Calculated properties

compound & symmetry & system & functional & result \\
\hline
RuIn$_3$ & #136 & +1% isotropic strain within the (110) plane & DFT (r2SCAN) & elastic strain energy 2.357 meV per atom; average in-plane normal stress (+ tensile, − compressive) 1.710 GPa \\
Mg3Y3Au2Cu & P-62m & -1.2% biaxial strain in the (11-20) plane & PET-OMat-S (machine-learned potential) & elastic strain energy 1.670 meV per atom; average in-plane normal stress (+ tensile, − compressive) -1.005 GPa \\
PdNi$_2$B & #63 & +1% isotropic strain within the (001) plane & MACE-MPA-0 (machine-learned potential) & elastic strain energy 1.616 meV per atom; average in-plane normal stress (+ tensile, − compressive) 2.418 GPa \\
CdBr$_2$ (cadmium dibromide) & - & two-dimensional crystal, ΔL/L$_0$ = +2% along the in-plane direction orthogonal to a shortest lattice vector, other dimensions clamped & BLYP & elastic strain energy 0.895 meV per atom; σ$_{2D}$ (uniaxial, tensile positive) 0.419 N/m \\